First-principles data

At the DFT (PBEsol) level, InPS₃ [Immm] (remark: doubtful: two programs disagree under PBEsol) shows an electron effective mass of 0.52 m_e.

According to r²SCAN+D3(BJ), InSiTe₃ [C2/m] has an electron effective mass of 0.51 m_e.

In experiments on ZnTe (cubic (Td), F-43m), the electron mass is 0.12 m_e (single crystal). According to TASK, ZnTe [P6422] (remark: doubtful) has an electron effective mass of 0.11 m_e.

According to r²SCAN+D3(BJ), As₄SO₇ [P1̄] (4.5 GPa) has an electron effective mass of 1.04 m_e.

At the HSE06 hybrid DFT level, Cu6SnMoS8 [F-43m] (at 8 GPa) shows an electron effective mass of 2.31 m_e.

At the HSE06+D3(BJ) level, C₂H₄N₄ [P2₁/c] (1.5 GPa) shows an electron effective mass of 1.29 m_e.

According to DFT-LDA, β-Mg₂P₂O₇ has an electron effective mass of 0.48 m_e.

At the PBEsol+D3(BJ) level, Rb₂KI₃Br₆ [C2/m] shows an electron effective mass of 0.73 m_e.

At the r2SCAN meta-GGA level, MgZn₄Se₂Te₃ [R3m] (uniaxial strain ε = +1% along [112̄0]) shows an electron effective mass of 0.14 m_e.

At the HSE06 hybrid DFT level, B₂PAs [I4̄2d] (uniaxial strain ε = +1.6% along [001]) shows an electron effective mass of 0.29 m_e.

At the HSE06 hybrid DFT level, Cs₂Rb₂AgAuP₂ [C2] (applied [010]–[100] shear of +1.2%) shows an electron effective mass of 0.46 m_e.

At the r2SCAN meta-GGA level, GaAl₂BN₄ [Imm2] shows an electron effective mass of 0.31 m_e.

According to DFT (PBEsol), the magnesium zirconium oxide MgZrO₃ [P4mm] (at the lattice parameters of MgTiO₃) has an electron effective mass of 0.40 m_e.

According to r2SCAN meta-GGA, the magnesium scandium vanadium oxide Mg₂ScVO₆ [R3] has an electron effective mass of 3.67 m_e.

At the MS2 level, the aluminum nitride AlN shows an electron effective mass of 0.30 m_e.

When CdS (wurtzite, zincblende) is measured, the electron mass is 0.21 m_e (300 K). At the DFT (PBEsol) level, zinc-blende CdS [F4̄3m] shows an electron effective mass of 0.11 m_e.

At the HSE06 hybrid DFT level, PtSeO₄ [Cmcm] shows an electron effective mass of 0.46 m_e.

At the r2SCAN meta-GGA level, CaNa2Se2 [P-3m1] shows an electron effective mass of 0.25 m_e.

At the DFT (PBEsol) level, intermetallic LiTaOsSn [F4̄3m] shows an electron effective mass of 0.41 m_e.

According to DFT-LDA, Al₂Se₃S₂ [Cm] (at the lattice parameters of Ga₂Se₃S₂) has an electron effective mass of 0.68 m_e.

At the DFT (PBEsol) level, Mg2HfZrN4 [P2/m] (-1% biaxial strain in the (001) plane) (remark: doubtful) shows an electron effective mass of 0.33 m_e.

According to r2SCAN meta-GGA, the barium aluminum oxide Ba₃Al₂O₆ [I4/mmm] has an electron effective mass of 1.04 m_e.

At the WC level, the cesium gold chloride Cs₅AuCl₄ [C2/m] (remark: doubtful) shows an electron effective mass of 0.95 m_e.

At the DFT-LDA level, C₅FeSe₅ [C2/c] (biaxial ε∥ = +1%, (100) plane) shows an electron effective mass of 3.37 m_e.